Relaxed structures from a DFT study of interstitial O near the interface of orthorhombic HfO2(100) on amorphous SiO2

They can include metastable forms and reference structures, such as a clean host or a free molecule. Learned potentials proposed many of the starting structures, and made any amorphous part.

A periodic cell (Hf50O175Si37, charge +1, net moment 1 μB), relaxed in r2SCAN:
262
Lattice="11.2608 0 0 0.0512 11.2991 0 0 0 25.829" pbc="T T T"
O 9.63 7.984 0.006
O 11.15 10.235 0.027
O 6.692 1.087 0.134
O 2.86 6.022 0.166
O 4.923 7.648 0.214
O 9.258 1.911 0.302
O 0.324 6.765 0.329
O 7.223 8.847 0.275
O 4.842 4.142 0.425
O 2.436 10.922 0.388
Hf 2.399 1.844 0.938
Hf 9.064 4.118 0.945
Hf 1.077 4.955 0.935
Hf 3.534 9.295 1.074
Hf 11.241 8.584 1.178
Hf 6.794 10.698 1.242
Hf 5.869 2.793 1.347
Hf 4.607 5.88 1.28
Hf 10.417 0.615 1.426
Hf 8.187 7.384 1.402
O 8.745 10.7 1.747
O 4.217 1.592 1.784
O 10.857 3.688 1.836
O 6.543 6.185 1.875
O 1.842 8.421 1.889
O 0.941 1.092 2.448
O 7.665 3.321 2.416
O 2.012 3.397 2.428
O 5.318 10.053 2.397
O 8.85 5.588 2.576
O 4.147 7.881 2.642
O 9.888 7.903 2.552
O 6.461 1.015 2.715
O 3.219 5.57 2.665
O 10.991 10.192 2.666
O 5.287 3.979 3.043
O 0.716 6.103 2.954
O 7.477 8.611 3.012
O 3.014 10.668 3.025
O 9.759 1.614 3.117
Hf 4.591 0.51 3.59
Hf 0.257 2.841 3.598
Hf 7.023 5.094 3.634
Hf 2.407 7.297 3.6
Hf 9.231 9.66 3.698
Hf 7.911 1.808 4.002
Hf 3.411 4.055 4.004
Hf 10.258 6.279 4.005
Hf 5.625 8.553 3.952
Hf 1.255 10.835 3.964
O 3.469 1.953 4.456
O 10.282 4.214 4.512
O 5.791 6.489 4.488
O 1.233 8.742 4.5
O 8.049 11.047 4.523
O 0.498 1.283 5.016
O 5.036 10.312 5.015
O 7.259 3.555 5.052
O 2.724 5.804 5.115
O 9.516 8.076 5.051
O 1.656 3.536 5.206
O 8.418 5.807 5.21
O 3.911 8.047 5.239
O 10.659 10.338 5.238
O 6.133 1.294 5.296
O 4.636 4.24 5.728
O 0.149 6.503 5.735
O 6.897 8.781 5.705
O 2.44 11.034 5.723
O 9.106 2.013 5.757
Hf 2.287 1.79 6.249
Hf 0.061 8.598 6.241
Hf 9.06 4.066 6.267
Hf 4.542 6.319 6.256
Hf 6.809 10.851 6.257
Hf 10.312 0.623 6.579
Hf 5.825 2.864 6.637
Hf 1.344 5.11 6.636
Hf 8.071 7.395 6.582
Hf 3.631 9.633 6.592
O 10.884 3.936 7.149
O 6.381 6.199 7.131
O 1.907 8.503 7.12
O 4.1 1.725 7.18
O 8.624 10.773 7.152
O 0.82 1.127 7.584
O 9.848 7.929 7.637
O 5.383 10.195 7.649
O 7.602 3.415 7.707
O 3.131 5.632 7.685
O 8.741 5.656 7.832
O 4.277 7.92 7.84
O 10.987 10.167 7.786
O 6.483 1.144 7.934
O 1.975 3.364 7.898
O 0.747 6.221 8.35
O 9.723 1.71 8.415
O 5.235 3.942 8.42
O 7.485 8.512 8.371
O 3.056 10.755 8.37
Hf 2.482 7.408 8.843
Hf 9.175 9.701 8.845
Hf 4.707 0.623 8.924
Hf 0.177 2.856 8.903
Hf 6.923 5.182 8.88
Hf 1.198 10.793 9.114
Hf 10.16 6.413 9.159
Hf 7.884 1.888 9.303
Hf 3.4 4.014 9.301
Hf 5.658 8.664 9.285
O 1.165 8.725 9.627
O 10.267 4.324 9.782
O 5.729 6.569 9.768
O 3.49 1.943 9.937
O 8.149 11.168 9.912
O 0.589 1.222 10.101
O 2.71 5.806 10.24
O 9.521 8.138 10.24
O 10.637 10.344 10.326
O 5.123 10.418 10.255
O 7.273 3.687 10.397
O 8.358 5.944 10.407
O 3.825 8.155 10.447
O 6.124 1.459 10.589
O 1.578 3.533 10.59
O 4.611 4.267 11.029
O 11.24 6.531 11.014
O 9.119 2.171 11.104
O 6.894 8.843 11.082
O 2.223 10.84 11.063
Hf 9.054 4.215 11.409
Hf 4.415 6.366 11.379
Hf 0.116 8.635 11.406
Hf 2.162 1.571 11.466
Hf 6.707 10.939 11.643
Hf 9.988 0.409 11.667
Hf 1.239 5.261 11.829
Hf 8.215 7.504 11.839
Hf 5.901 3.043 12.059
O 1.817 8.237 12.25
Hf 3.325 9.533 12.233
O 6.255 6.157 12.433
O 10.826 3.971 12.49
O 8.453 11.022 12.54
O 0.304 1.474 12.621
O 3.025 5.817 12.818
O 3.491 1.012 12.89
O 8.799 5.755 12.942
O 9.844 8.161 12.871
O 10.984 10.275 12.904
O 4.552 7.872 12.972
O 6.1 1.272 13.089
O 5.185 10.363 13.068
O 1.922 3.292 13.221
O 7.569 3.665 13.215
Si 0.312 2.874 13.403
Si 5.945 7.347 13.522
O 4.576 3.436 13.579
Si 4.794 0.525 13.746
O 7.302 8.098 13.693
O 0.803 5.845 13.758
Si 10.329 9.256 13.999
Si 7.997 4.968 14.084
O 2.71 9.886 14.112
Si 2.282 6.12 14.3
Si 3.182 3.511 14.357
O 0.341 8.681 14.794
O 11.035 2.723 14.869
O 6.49 5.362 15.049
O 5.654 6.389 14.982
O 2.602 7.453 15.126
Si 1.913 8.93 15.124
O 9.206 9.613 15.106
O 2.899 4.885 15.154
O 4.762 0.693 15.37
O 2.849 2.343 15.432
O 8.834 4.985 15.443
O 0.411 0.311 15.945
Si 11.056 1.777 16.183
Si 4.088 1.835 16.341
O 9.534 7.368 16.421
O 5.022 3.173 16.507
O 9.498 1.581 16.569
Si 9.223 8.961 16.608
O 1.85 9.528 16.646
Si 9.475 5.794 16.734
O 10.857 5.041 17.085
Si 0.625 10.473 17.119
O 7.479 3.107 17.236
O 0.581 2.625 17.311
O 7.794 9.152 17.397
O 10.472 9.68 17.367
Si 6.021 3.597 17.71
O 3.668 1.4 17.848
Si 8.664 2.191 17.81
Si 11.085 3.799 18.129
O 6.082 5.172 18.12
O 8.611 5.568 18.054
O 0.974 11.284 18.475
O 8.005 0.983 18.64
O 9.7 3.114 18.662
Si 7.08 8.916 18.869
O 5.565 2.752 19.006
Si 7.33 5.813 18.979
O 5.464 9.048 19.148
Si 4.253 1.857 19.314
O 7.329 7.383 19.267
O 0.703 4.282 19.362
O 1.27 6.881 19.67
Si 8.435 0.111 19.928
O 7.798 9.954 19.878
Si 0.354 10.935 19.93
O 10.068 11.292 19.952
O 4.717 0.545 20.106
O 0.532 9.351 20.062
O 3.299 2.675 20.357
O 7.48 5.063 20.392
Si 1.176 5.422 20.373
O 3.077 8.722 20.376
Si 1.543 8.22 20.551
Si 4.685 8.778 20.572
O 2.648 5.114 20.93
O 1 0.462 21.11
O 8.012 0.913 21.238
O 5.098 4.358 21.166
O 5.187 7.424 21.313
Si 3.587 3.911 21.407
Si 4.699 0.18 21.69
Si 6.593 4.624 21.672
O 0.181 5.506 21.652
O 5.074 9.909 21.672
O 1.081 7.923 22.081
O 3.275 0.441 22.346
O 7.24 3.273 22.251
Si 7.253 1.677 22.403
Si 1.703 0.674 22.533
O 5.761 1.072 22.516
O 6.495 5.773 22.812
Si 0.447 6.611 22.813
Si 5.455 7.019 22.863
O 3.41 3.671 23.008
O 1.411 2.152 23.126
O 4.072 6.689 23.623
O 1.239 10.896 23.642
O 10.345 6.767 23.66
O 6.162 8.219 23.72
O 8.097 1.405 23.764
O 1.599 6.193 23.852
Si 2.534 2.856 24.105
Si 2.809 6.952 24.638
O 3.324 1.741 24.948
O 2.632 8.481 25.141
Si 10.131 6.435 25.246
Si 5.857 8.681 25.219
Si 1.139 11.074 25.227
Si 7.896 1.928 25.25
O 1.88 3.582 25.466
O 10.624 4.781 25.495
O 7.402 3.428 25.609
O 5.184 10.106 25.605
O 0.581 1.244 25.751
O 8.586 5.89 25.801

A periodic cell (Hf50O175Si37, charge +1, net moment 1 μB), relaxed in r2SCAN:
262
Lattice="11.2608 0 0 0.0512 11.2991 0 0 0 25.829" pbc="T T T"
O 9.645 7.984 0.001
O 11.159 10.235 0.025
O 6.71 1.091 0.133
O 2.868 6.02 0.153
O 4.936 7.651 0.204
O 9.274 1.927 0.32
O 0.34 6.768 0.316
O 7.239 8.845 0.262
O 4.844 4.135 0.433
O 2.449 10.919 0.377
Hf 2.413 1.843 0.934
Hf 1.089 4.961 0.938
Hf 9.081 4.125 0.953
Hf 3.55 9.293 1.058
Hf 11.258 8.583 1.169
Hf 6.812 10.696 1.231
Hf 4.619 5.885 1.265
Hf 10.434 0.617 1.425
Hf 5.884 2.794 1.356
Hf 8.202 7.385 1.394
O 8.762 10.701 1.741
O 4.234 1.586 1.772
O 10.877 3.694 1.841
O 6.557 6.178 1.867
O 1.861 8.42 1.88
O 0.961 1.091 2.439
O 7.686 3.322 2.424
O 2.033 3.396 2.436
O 5.335 10.051 2.382
O 9.906 7.902 2.542
O 8.87 5.592 2.571
O 4.165 7.882 2.63
O 6.48 1.013 2.715
O 3.245 5.566 2.66
O 11.01 10.191 2.661
O 0.741 6.106 2.942
O 7.495 8.614 3
O 3.033 10.667 3.013
O 9.782 1.615 3.117
O 5.309 3.963 3.055
Hf 4.608 0.507 3.58
Hf 0.28 2.84 3.597
Hf 7.041 5.095 3.632
Hf 2.431 7.295 3.59
Hf 9.251 9.661 3.69
Hf 5.644 8.555 3.942
Hf 7.932 1.812 4.003
Hf 3.436 4.052 4.004
Hf 10.283 6.281 3.997
Hf 1.277 10.834 3.954
O 3.493 1.95 4.45
O 10.314 4.22 4.51
O 5.804 6.49 4.476
O 1.262 8.742 4.492
O 8.078 11.052 4.52
O 0.524 1.28 5.003
O 9.546 8.076 5.037
O 5.059 10.315 5.004
O 7.284 3.56 5.054
O 2.748 5.804 5.111
O 1.687 3.53 5.223
O 8.442 5.81 5.188
O 3.933 8.05 5.233
O 10.685 10.335 5.233
O 6.162 1.299 5.303
O 4.659 4.242 5.735
O 0.178 6.501 5.729
O 6.927 8.786 5.682
O 2.464 11.033 5.711
O 9.136 2.02 5.753
Hf 2.314 1.781 6.248
Hf 0.097 8.596 6.234
Hf 6.837 10.85 6.249
Hf 9.088 4.075 6.259
Hf 4.558 6.321 6.251
Hf 10.344 0.625 6.564
Hf 5.851 2.867 6.64
Hf 1.375 5.11 6.641
Hf 8.107 7.403 6.558
Hf 3.653 9.632 6.586
O 10.917 3.942 7.149
O 6.406 6.206 7.101
O 1.93 8.506 7.128
O 4.125 1.732 7.175
O 8.65 10.784 7.154
O 0.846 1.13 7.562
O 9.881 7.935 7.616
O 5.41 10.192 7.634
O 7.623 3.429 7.698
O 3.164 5.628 7.69
O 8.775 5.663 7.794
O 4.28 7.934 7.843
O 11.018 10.168 7.781
O 6.516 1.143 7.937
O 2.001 3.376 7.948
O 0.792 6.233 8.345
O 7.515 8.506 8.335
O 9.762 1.73 8.399
O 3.085 10.771 8.355
O 5.253 3.927 8.458
Hf 9.214 9.7 8.836
Hf 4.728 0.629 8.913
Hf 0.191 2.867 8.911
Hf 6.935 5.222 8.852
Hf 2.519 7.386 8.861
Hf 10.192 6.414 9.137
Hf 1.232 10.776 9.105
Hf 7.936 1.906 9.28
Hf 3.423 4.01 9.339
Hf 5.691 8.663 9.266
O 1.234 8.724 9.645
O 5.665 6.545 9.698
O 10.316 4.344 9.787
O 8.282 11.216 9.944
O 3.529 1.936 9.962
O 0.643 1.212 10.06
O 9.585 8.146 10.205
O 5.136 10.429 10.228
O 2.746 5.799 10.275
O 8.384 5.968 10.337
O 10.689 10.34 10.316
O 7.296 3.709 10.363
O 3.892 8.153 10.535
O 6.208 1.441 10.582
O 1.624 3.519 10.683
O 6.984 8.942 10.937
O 11.269 6.547 10.998
O 9.127 2.226 11.098
O 4.626 4.223 11.143
O 2.281 10.81 11.098
Hf 9.055 4.3 11.431
Hf 0.145 8.65 11.414
Hf 2.157 1.543 11.468
Hf 4.451 6.378 11.464
Hf 9.925 0.412 11.614
Hf 6.706 10.917 11.64
Hf 8.237 7.556 11.791
Hf 6.069 3.073 11.94
Hf 1.224 5.273 11.855
O 6.389 6.333 12.146
O 1.839 8.203 12.281
Hf 3.36 9.47 12.26
O 0.262 1.492 12.549
O 10.796 4.01 12.495
O 8.411 11.112 12.578
O 9.877 8.198 12.848
O 2.999 5.769 12.89
O 8.835 5.842 12.915
O 10.957 10.325 12.886
O 3.409 1.113 12.972
O 5.151 10.449 13.038
O 6.016 1.41 13.117
O 7.606 3.801 13.148
O 4.642 7.72 13.164
Si 0.152 2.839 13.398
O 1.745 3.306 13.446
O 7.295 8.301 13.484
O 5.059 4.308 13.647
Si 6.143 7.222 13.552
Si 4.742 0.598 13.744
O 0.747 5.931 13.746
O 4.261 3.281 13.912
Si 10.314 9.3 13.986
Si 7.925 5.156 14.087
O 2.727 9.906 14.117
Si 2.213 6.189 14.322
O 6.618 6.036 14.607
Si 2.759 3.521 14.712
O 10.771 2.611 14.813
O 0.333 8.75 14.79
Si 1.901 8.983 15.137
O 9.184 9.635 15.095
O 2.567 7.499 15.156
O 2.668 4.966 15.337
O 4.681 0.733 15.377
O 8.807 4.949 15.412
O 2.656 2.282 15.696
O 0.29 0.296 15.936
Si 10.873 1.732 16.173
Si 4.027 1.787 16.44
O 9.471 7.37 16.372
O 9.35 1.495 16.634
O 4.888 3.18 16.552
Si 9.179 8.958 16.588
Si 9.396 5.792 16.68
O 1.829 9.588 16.653
O 10.793 5.079 17.084
Si 0.561 10.478 17.119
O 0.421 2.638 17.241
O 7.37 3.095 17.225
O 7.753 9.16 17.385
O 10.433 9.648 17.373
Si 5.934 3.627 17.718
Si 8.546 2.195 17.846
O 3.704 1.3 17.944
O 8.532 5.578 18.006
Si 10.981 3.82 18.101
O 6 5.202 18.101
O 0.861 0.013 18.462
O 9.596 3.145 18.648
O 7.891 1.03 18.736
Si 7.27 5.821 18.948
Si 7.045 8.919 18.86
O 5.516 2.802 19.035
O 5.432 9.07 19.159
O 0.631 4.266 19.332
O 7.279 7.385 19.262
Si 4.274 1.839 19.389
O 1.22 6.873 19.65
O 9.976 0.01 19.937
O 7.783 9.934 19.874
Si 0.313 10.945 19.921
Si 8.39 0.101 19.959
O 0.512 9.362 20.038
O 4.829 0.579 20.199
Si 1.122 5.407 20.34
O 3.273 2.635 20.399
O 7.426 5.043 20.35
O 3.048 8.697 20.363
Si 1.508 8.213 20.526
Si 4.654 8.768 20.577
O 2.597 5.086 20.883
O 0.969 0.458 21.108
O 5.044 4.379 21.168
O 7.986 0.826 21.316
O 5.174 7.413 21.303
Si 3.542 3.91 21.409
Si 6.556 4.606 21.641
O 0.154 5.496 21.64
O 5.019 9.88 21.706
Si 4.708 0.161 21.763
O 1.045 7.922 22.057
O 7.176 3.232 22.197
O 3.256 0.454 22.339
Si 7.235 1.649 22.443
Si 1.683 0.675 22.525
O 5.766 1.003 22.647
O 6.496 5.754 22.788
Si 0.435 6.604 22.796
Si 5.46 7.004 22.85
O 3.368 3.694 23.011
O 1.388 2.151 23.125
O 4.081 6.68 23.619
O 1.234 10.892 23.636
O 10.341 6.758 23.655
O 6.178 8.199 23.709
O 8.135 1.456 23.778
O 1.602 6.2 23.827
Si 2.511 2.855 24.103
Si 2.812 6.948 24.622
O 3.314 1.74 24.933
O 2.642 8.478 25.128
Si 10.141 6.434 25.241
Si 5.874 8.677 25.203
Si 1.147 11.074 25.221
Si 7.913 1.945 25.268
O 1.877 3.579 25.472
O 10.636 4.782 25.499
O 7.409 3.44 25.629
O 5.202 10.105 25.586
O 0.59 1.242 25.748
O 8.597 5.891 25.797

A periodic cell (Hf50O175Si37, charge +2), relaxed in r2SCAN:
262
Lattice="11.2608 0 0 0.0512 11.2991 0 0 0 25.829" pbc="T T T"
O 11.163 10.228 0.032
O 6.704 1.086 0.141
O 2.862 6.011 0.13
O 4.923 7.658 0.219
O 9.268 1.92 0.323
O 0.342 6.759 0.318
O 7.236 8.841 0.268
O 4.839 4.147 0.433
O 2.46 10.928 0.358
Hf 2.395 1.84 0.959
Hf 9.073 4.111 0.962
Hf 1.083 4.959 0.978
Hf 3.57 9.327 1.118
Hf 11.263 8.577 1.175
Hf 6.813 10.694 1.238
Hf 4.618 5.894 1.276
Hf 10.427 0.609 1.427
Hf 5.875 2.789 1.353
Hf 8.197 7.375 1.396
O 8.761 10.694 1.743
O 4.223 1.581 1.777
O 10.872 3.683 1.849
O 6.554 6.171 1.867
O 1.868 8.416 1.877
O 0.957 1.078 2.445
O 7.674 3.311 2.426
O 2.021 3.38 2.445
O 5.333 10.04 2.391
O 9.902 7.893 2.539
O 3.209 5.553 2.637
O 8.862 5.581 2.573
O 4.163 7.866 2.648
O 6.469 1.009 2.715
O 11.007 10.18 2.664
O 0.727 6.1 2.941
O 5.295 3.969 3.048
O 7.492 8.601 3.003
O 3.031 10.649 2.994
O 9.777 1.605 3.12
Hf 4.612 0.502 3.595
Hf 0.266 2.827 3.614
Hf 7.037 5.083 3.638
Hf 2.427 7.282 3.605
Hf 9.247 9.648 3.695
Hf 7.927 1.8 4.007
Hf 3.428 4.043 4.003
Hf 10.27 6.273 4.005
Hf 5.648 8.539 3.958
Hf 1.272 10.822 3.961
O 3.484 1.942 4.447
O 10.306 4.209 4.516
O 5.799 6.476 4.48
O 1.26 8.731 4.492
O 8.067 11.039 4.517
O 0.518 1.265 5.01
O 9.539 8.063 5.039
O 5.052 10.3 5.007
O 7.276 3.545 5.053
O 2.744 5.788 5.105
O 1.679 3.518 5.226
O 8.435 5.796 5.193
O 3.927 8.033 5.243
O 10.684 10.322 5.234
O 6.148 1.285 5.292
O 4.65 4.227 5.736
O 0.176 6.49 5.727
O 6.921 8.772 5.689
O 2.465 11.021 5.705
O 9.13 2.003 5.757
Hf 0.088 8.583 6.242
Hf 2.31 1.77 6.254
Hf 9.079 4.06 6.267
Hf 4.551 6.305 6.261
Hf 6.831 10.839 6.254
Hf 10.34 0.609 6.573
Hf 5.84 2.85 6.641
Hf 1.365 5.096 6.646
Hf 8.096 7.386 6.567
Hf 3.646 9.617 6.595
O 6.396 6.191 7.108
O 1.919 8.491 7.135
O 8.649 10.761 7.147
O 4.123 1.708 7.171
O 10.909 3.929 7.157
O 0.845 1.117 7.571
O 9.873 7.918 7.619
O 5.406 10.171 7.636
O 7.613 3.41 7.695
O 3.153 5.616 7.691
O 8.762 5.644 7.799
O 4.267 7.917 7.85
O 11.018 10.153 7.787
O 6.514 1.122 7.921
O 2 3.365 7.947
O 0.778 6.221 8.349
O 7.504 8.483 8.346
O 9.759 1.71 8.408
O 3.078 10.752 8.355
O 5.245 3.905 8.464
Hf 9.204 9.683 8.838
Hf 4.731 0.6 8.912
Hf 0.192 2.854 8.92
Hf 6.924 5.198 8.863
Hf 2.507 7.369 8.867
Hf 10.173 6.394 9.142
Hf 1.23 10.773 9.114
Hf 7.929 1.883 9.273
Hf 3.421 3.989 9.344
Hf 5.68 8.628 9.275
O 5.631 6.505 9.704
O 1.242 8.725 9.665
O 10.306 4.323 9.804
O 3.526 1.927 9.935
O 8.25 11.186 9.922
O 0.633 1.199 10.08
O 9.566 8.131 10.213
O 5.127 10.393 10.234
O 2.731 5.771 10.283
O 10.683 10.326 10.314
O 7.287 3.682 10.35
O 8.372 5.946 10.35
O 6.184 1.4 10.547
O 3.868 8.118 10.54
O 1.614 3.498 10.662
O 11.266 6.545 10.979
O 6.951 8.886 10.957
O 9.095 2.193 11.124
O 2.322 10.832 11.108
O 4.606 4.195 11.216
Hf 9.025 4.274 11.448
Hf 0.116 8.638 11.417
Hf 2.189 1.55 11.473
Hf 4.432 6.339 11.48
Hf 9.961 0.404 11.618
Hf 6.722 10.884 11.634
Hf 1.195 5.249 11.823
Hf 8.219 7.529 11.813
Hf 6.054 2.975 11.928
O 6.365 6.321 12.141
Hf 3.385 9.458 12.236
O 1.825 8.217 12.29
O 10.797 3.99 12.484
O 8.464 10.992 12.53
O 0.309 1.48 12.571
O 3.557 1.246 12.914
O 2.893 5.819 12.921
O 8.795 5.809 12.934
O 9.855 8.194 12.862
O 10.974 10.306 12.879
O 5.116 10.422 13.04
O 6.178 1.244 13.068
O 7.553 3.781 13.137
O 4.613 7.698 13.159
Si 0.191 2.843 13.395
O 1.778 3.355 13.423
O 7.27 8.254 13.522
Si 6.104 7.184 13.561
Si 4.816 0.604 13.737
O 0.613 6.057 13.658
O 5.004 3.147 13.826
Si 10.287 9.31 13.989
O 4.229 4.2 14.108
Si 7.861 5.123 14.098
O 2.68 9.959 14.065
Si 2.046 6.276 14.326
O 6.516 5.96 14.587
Si 2.722 3.684 14.742
O 10.797 2.646 14.805
O 0.308 8.79 14.809
O 2.526 7.562 15.128
Si 1.879 9.053 15.124
O 9.159 9.652 15.094
O 4.725 0.744 15.365
O 8.742 4.962 15.43
O 2.287 5.053 15.408
O 2.755 2.371 15.618
O 0.295 0.325 15.921
Si 10.894 1.767 16.166
Si 4.085 1.839 16.403
O 9.457 7.383 16.363
O 9.371 1.54 16.625
O 4.953 3.217 16.562
Si 9.173 8.972 16.59
O 1.838 9.646 16.64
Si 9.373 5.804 16.682
O 10.777 5.087 17.051
Si 0.554 10.514 17.114
O 0.466 2.669 17.215
O 7.412 3.137 17.272
O 7.756 9.174 17.398
O 10.434 9.671 17.36
Si 5.969 3.65 17.754
O 3.709 1.355 17.9
Si 8.586 2.22 17.861
O 8.55 5.606 18.036
Si 11.015 3.845 18.079
O 6.016 5.223 18.145
O 0.843 0.052 18.456
O 7.931 1.037 18.726
O 9.653 3.152 18.66
Si 7.053 8.938 18.873
Si 7.29 5.847 18.982
O 5.531 2.804 19.053
O 5.438 9.085 19.16
O 0.686 4.304 19.289
O 7.297 7.411 19.294
Si 4.262 1.859 19.366
O 1.247 6.903 19.637
O 7.781 9.961 19.887
Si 0.322 10.965 19.921
O 9.986 0.014 19.978
Si 8.402 0.119 19.965
O 0.531 9.383 20.024
O 4.767 0.576 20.174
Si 1.152 5.434 20.316
O 3.272 2.664 20.387
O 7.447 5.066 20.383
O 3.059 8.727 20.384
Si 1.52 8.237 20.523
Si 4.666 8.793 20.579
O 2.623 5.122 20.879
O 0.999 0.469 21.104
O 5.064 4.376 21.198
O 7.99 0.873 21.303
O 5.183 7.434 21.305
Si 3.55 3.93 21.401
O 0.165 5.506 21.606
Si 4.704 0.183 21.747
Si 6.574 4.624 21.667
O 5.037 9.905 21.707
O 1.038 7.936 22.051
O 7.208 3.266 22.244
O 3.269 0.469 22.378
Si 7.24 1.675 22.44
Si 1.69 0.669 22.529
O 5.76 1.051 22.61
O 6.5 5.778 22.809
Si 0.43 6.606 22.769
Si 5.466 7.026 22.847
O 3.341 3.715 23.005
O 1.385 2.134 23.158
O 4.079 6.701 23.61
O 10.341 6.739 23.644
O 1.234 10.88 23.636
O 6.167 8.221 23.719
O 8.123 1.438 23.782
O 1.595 6.197 23.805
Si 2.502 2.874 24.102
Si 2.803 6.938 24.596
O 3.349 1.793 24.955
Si 10.144 6.419 25.228
O 2.616 8.454 25.154
Si 5.863 8.681 25.215
Si 1.142 11.069 25.218
Si 7.907 1.937 25.267
O 1.863 3.58 25.483
O 10.642 4.774 25.512
O 7.402 3.432 25.635
O 5.191 10.106 25.61
O 0.592 1.238 25.751
O 8.605 5.878 25.798
O 9.651 7.969 25.826
